Calculated properties

| formula | space group | functional | remark | enthalpy of formation [eV per atom] |
|---|---|---|---|---|
| IrPt3Si4 | Pm | PET-OMat-S (machine-learned potential) | - | -0.70 |
| cubic SRO | Pm-3m, cubic | DFT-PBE | not the ground state | -1.78 |
| Al3N2P | Amm2, orthorhombic | r2SCAN+D3(BJ) | - | -0.35 |
| As2Nb3P2Ta | Pmm2, orthorhombic | PET-MAD-S 1.6 (machine-learned potential) | - | -0.90 |